Calculated properties

## TaV$_{3}$Pt$_{8}$Ni$_{4}$ in I222
PBEsol results
electronic density of states near the Fermi level (within about 0.4 eV): 0.888 states/eV per atom
spin polarisation in the vicinity of the Fermi level: 3.27 %
maximum local spin moment: 0.414 μB
mixing energy relative to TaPt$_{2}$Ni and VPt$_{2}$Ni in the I$\bar{4}$m2 structure: 5.837 meV per atom

## Zr$_{3}$In, (0001) film, thickness of about 10 Å, with substitution of the outermost In by Al
PBEsol results
electronic density of states near the Fermi level (within about 0.2 eV): 1.513 states/eV per atom

## Hf2ZrIrAu2Al3 in Amm2, (010) surface, 11.6 Å film
PBEsol results
specific surface energy: 2.05 J/m^2

## NbSnS$_{2}$Se$_{2}$ in C2/m
HSE06+D3(BJ) results
computed E$_{g}$: 0.00 eV

## Hf$_{4}$ZrS$_{8}$Te$_{2}$, neutral vacant sulfur site (site 2 of 4) in a sheet, 30 atoms/cell
LDA results
electron affinity (EA): 5.09 eV

## TaW$_{2}$B$_{6}$ in R$\bar{3}$m
r²SCAN results
volume per atom: 8.9 Å³/atom

## VW$_{2}$GeSi$_{5}$(100) slab in Fmm2, 6.8 Å thick layer
r²SCAN results
electronic density of states near the Fermi level (within about 0.2 eV): 0.349 states/eV per atom
spin polarisation in the vicinity of the Fermi level: -35.88 %
maximum local spin moment: 1.855 μB

## InGa$_{5}$As$_{3}$Sb$_{3}$ in Cm
r2SCAN+D3(BJ)-ATM+SOC results
remark: doubtful: it includes the strain energy of another functional's geometry
ΔE$_{f}$: -0.29 eV atom⁻¹

## K$_{2}$H$_{4}$CdCr$_{2}$O$_{10}$ in P$\bar{1}$, cesium dopant on a potassium site, doped with 25% cesium
HSE06 results
computed largest energy gap near the Fermi level: 4.339 eV
computed energy gap between occupied and unoccupied states: 4.339 eV

## Mn$_{2}$RuSn(110) slab in F$\bar{4}$3m, 4.3 Å thick layer
HSE06 results
computed E$_{g}$: 0.00 eV

## Ga$_{2}$Te$_{2}$BrI in Cm, neutral antisite tellurium on the iodine sublattice, 36 atoms/cell
r2SCAN+D4 results
total magnetic moment per cell: 1 μB
maximum local spin moment: 0.409 μB

## BaCa3Se4 in P4/mmm, (110) surface, 15.3 Å film
EV93 results
electron affinity (EA): 1.67 eV